DFT results

Ir(111), with a quarter layer of O in fcc hollows (2×2), Cl atom (bonded to Si, and to Ir of the surface) of intact adsorbed SiMe3Cl, coverage 0.98 per nm² by r2SCAN ΔSCF on r2SCAN+rVV10 geometries (remark: not checked against measurements; at best metastable, as a reacted form is lower) → core-level Cl 2p3/2 binding-energy shift (relative to Cl bonded to Si in gaseous SiMe3Cl, after adding the adsorbate-free surface's work function) -0.41 eV, initial-state part of the Cl 2p3/2 shift (relative to Cl bonded to Si in gaseous SiMe3Cl, after adding the adsorbate-free surface's work function) 2.17 eV, final-state (screening) part of the Cl 2p3/2 shift (relative to Cl bonded to Si in gaseous SiMe3Cl, after adding the adsorbate-free surface's work function) -2.58 eV